Simulation summary

Q: What does r²SCAN give for La<sub>4</sub>MgZn<sub>2</sub>Ga (space group R-3m)?
A: The resistivity times mean free path along worst axis is 20.5 ×10⁻¹⁶ Ω m².

Task: estimate the r²SCAN result for PdPt<sub>3</sub>Ag<sub>2</sub> (space group P-3m1).
Answer: resistivity times mean free path along worst axis 24.7 ×10⁻¹⁶ Ω m² and spin polarisation of current 9 %